First-principles data

Compound	Method	Remark	Distance to the nearest Ru atom (at the easiest hop's saddle) [Å]	Height above the clean surface's outermost atom (at the easiest hop's saddle) [Å]	Bader charge (at the easiest hop's saddle) [e]	Magnitude of its Hirshfeld spin moment (at the easiest hop's saddle) [μB]
single C adatom on the Ru(0001) surface	r²SCAN+rVV10	the program warned about an electronic state	1.84	1.15	-0.62	0.00